reactant complex of the protolysis reaction Ta(N(CH₃)₂)5 + CH₃OH → Ta(N(CH₃)₂)4(CH₃O) + HN(CH₃)₂ in the gas phase, singlet
functional: ωB97X-D3(BJ)
r_H–N (bond formed during the reaction): 2.47 angstrom
Mayer bond index of the H-N bond that the reaction creates: 0.00

transition state of the gas-phase protolysis Hf(N(CH3)2)4 + N2H4 → Hf(N(CH3)2)3(NH2NH) + HN(CH3)2, singlet path
functional: ωB97X-D3(BJ)
d(H–N) of the forming bond: 1.36 angstrom
Mayer bond index for the forming H-N bond: 0.38